DFT results

Crystal & Symmetry & Method & Remark & Result \\
\hline
A-site-ordered perovskite HoCu₃Fe₄O₁₂ & No. 204 & r2SCAN+U & - & total mag. moment w/o 4f contribution 0.00 μB per formula unit \\
Ga$_{2}$SiSe & I-42d & r2SCAN shifted to the HSE06 gap & - & refractive index for 589 nm light polarised normal to the c axis 3.85; RI at 589 nm (along c) 4.13 \\
molybdenum pentafluoride (MoF$_{5}$) & C2/c & r2SCAN+U+rVV10 & - & conduction-band effective mass 6.30 m_0 \\
EuRh$_{3}$B$_{2}$ & P6/mmm & r2SCAN meta-GGA & metallic, and in good metals electrons carry most of the heat & Pugh ratio (K/G) 1.92; speed of sound (longitudinal) 5.91 km/s; shear sound velocity 3.27 km/s; average speed of sound 3.65 km/s; θ$_{D}$ 458 K; κ$_{min}$ 1.2 W m⁻¹ K⁻¹ \\
RbCoFeF$_{6}$ & P-1 & r2SCAN+U & - & distance between the nearest iron and fluorine atoms 1.92 angstrom; distance between the nearest cobalt and fluorine atoms 1.98 angstrom; distance between the nearest rubidium and fluorine atoms 2.89 angstrom \\
RuRhAlSi & F-43m & r2SCAN meta-GGA & - & Drude plasma frequency 4.11 eV; Fermi velocity v$_{F}$ (rms) 5.39 ×10⁵ m/s; bulk resistivity × electron mean free path 20.4 ×10⁻¹⁶ Ω m² \\
VClF & C2/m & r2SCAN+U+rVV10 & - & conduction-band effective mass 3.00 m_0 \\
Ba$_{2}$SrSc$_{2}$O$_{6}$ & I4/mmm & HSE06 hybrid DFT & - & calculated E$_{g}$ 4.03 eV \\
TiVCoAl & F-43m & r2SCAN meta-GGA & - & aluminum 3p occupation number per atom 2.7; aluminum 3p band centre (filled states only, valence band top at zero) -2.92 eV \\
Ba$_{2}$TiTe$_{4}$ & P2$_{1}$/m & r2SCAN + SOC & - & bandgap (r2SCAN, SOC included) 1.39 eV \\
MgRh6Ge3P & P-6m2 & r2SCAN meta-GGA & - & Drude plasma frequency 3.35 eV; Fermi velocity v$_{F}$ (rms) 4.12 ×10⁵ m/s; bulk resistivity × electron mean free path 19.1 ×10⁻¹⁶ Ω m²; minimum unscreened plasma frequency 3.09 eV; ω$_{p}$,max 3.48 eV; ρ$_{0λ}$ along the best axis 18.2 ×10⁻¹⁶ Ω m² \\
BaGdAgS$_{3}$ & Cmcm & r2SCAN+rVV10 & - & E(VB) − E(VB−1) in the spin channel of the valence-band maximum 0.03 eV \\
ScPdZnIn & F-43m & r2SCAN meta-GGA & - & bulk modulus K 108 GPa \\
Li3CePa2Se6 & C2/m & r2SCAN meta-GGA & - & Ce spin moment magnitude (with SOC) 1.16 μ_B; Pa spin moment magnitude (with SOC) 1.14 μ_B \\
Sc$_{3}$IrGa$_{3}$Ge$_{2}$ & P-62m & r2SCAN meta-GGA & - & E$_{f}$ -0.85 eV per atom \\
CaLa$_{2}$InN & P4/mmm & r2SCAN+rVV10 & - & absolute value of the nuclear quadrupole coupling constant of lanthanum 121 MHz; maximum lanthanum nuclear quadrupole resonance (NQR) frequency 26.0 MHz; principal component of the electric field gradient at the indium site 0.97 ×10²¹ V/m²; EFG asymmetry parameter η at the In site 0.00; absolute value of the nuclear quadrupole coupling constant of indium 18.1 MHz; maximum indium nuclear quadrupole resonance (NQR) frequency 3.02 MHz \\